HSE06 run on gallium dangling bond back-bonded to three nitrogen atoms near the interface of Si3N4 on polar GaN faces, at a depth of 0.6 Å in GaN, measured from interface 1 between its Ga face (0001) and Si3N4 (remark: one site in one model; shallow levels aren't counted) finished: stable charge with the Fermi level at the VBM of GaN = 1 e, stable charge with the Fermi level at the CBM of GaN = -1 e
ωB97M-V//ωB97X-D3(BJ) run on gas-phase dissociative ionization e⁻ + InEt2Cl → InEt2 + Cl⁺ + 2 e⁻ (remark: not checked against measurements) finished: thermochemical threshold energy at 0 K = 17.37 eV